[DD-r2SCAN] monoclinic hafnium oxide (P21/c), N interstitial defect, total spin moment of 1 μB in the 0 charge state and 0 μB in the -1 charge state (remark: such barriers missed their lab check, and real ones can be far lower): classical capture barrier from the configuration-coordinate curves (electron capture at charge 0) = 0.76 eV, Marcus capture barrier (electron capture at charge 0) = 0.43 eV